B on Si's site next to a vacancy of N in Si2N2O (Cmc21) (charge -1, spin 1/2, about C1 symmetry, nucleus: O with 2 Si at 1.61 to 1.65 Å, 4.71 Å from the atom with the most spin) was studied in PBEsol on HSE06 geometries (remark: this charge is never the stable one), where its isotropic hyperfine parameter a for ¹⁷O equals -36.9 MHz, its anisotropic part b of the ¹⁷O hyperfine interaction (A∥ = a_iso + 2b) equals -5.03 MHz, its oxygen-17 quadrupole coupling constant (QCC) equals -4.60 MHz and its site spin magnetisation (Voronoi-cell integration) equals 0.037 electrons.
the reaction Ru(C2H5)Cp(CO)2* + H* → Ru(C2H5)(CO)2* + CpH* on Ru(0001) precovered with 7.5 H per nm² (A = 1.59 nm²) was studied in r²SCAN+rVV10//rev-vdW-DF2 (remark: the same calculation in rev-vdW-DF2 missed its lab check on clean surfaces' barriers; a lower path, on which other bonds change too, may exist; DFT didn't follow the whole path), where its activation barrier from reactants adsorbed at infinite separation equals 1.67 eV.